Computed values

- vapor-phase SiH2 insertion into a bond of RhH(CO)4 producing Rh(SiH3)(CO)4: ωB97X-D3(BJ) d(Rh–H) of the broken bond in the product 3.25 Å, Mayer bond index for the cleaved Rh-H bond in the product 0.00, Rh–Si internuclear separation for the product's new bond 2.40 Å, MBO(Rh–Si) for the new bond in the product 0.79, Si–H internuclear separation for the product's new bond 1.49 Å, MBO(Si–H) for the new bond in the product 0.94
- gas-phase formation of RhH(CH2CHCH2)2 and AlH2(CH2CHCH2) from Rh(CH2CHCH2)3 and AlH3 via ligand exchange: ωB97X-D3(BJ) r(Rh–H) for the bond formed in the first product 1.52 Å, MBO(Rh–H) for the new bond in the first product 0.86, partial atomic charge (Hirshfeld) on Rh in product 1 0.29 e, r_Al–C (new bond in product 2) 2.01 Å, Mayer's bond order for the new aluminum-carbon bond in the second-listed product 1.56, Al Hirshfeld charge (product 2) 0.39 e